Simulation summary

At the r2SCAN on HSE06 geometries level, a H interstitial defect complexed with a substitutional Se impurity (H$_{i}$–Se$_{Si}$) in diamond cubic Si [Fd$\bar{3}$m] (charge 0, spin 1/2, about C3v symmetry, nucleus: Si with 3 Si at 2.34 to 2.35 Å and 1 Se at 2.45 Å, with the most spin, mean of 3 alike) (remark: the cell is far too small for this state; the isotropic part lacks core polarization) shows a ²⁹Si isotropic hf coupling (A$_{xx}$ + A$_{yy}$ + A$_{zz}$)/3 of -27.2 MHz and an anisotropic ²⁹Si hyperfine constant b (A∥ = a + 2b) of -8.29 MHz.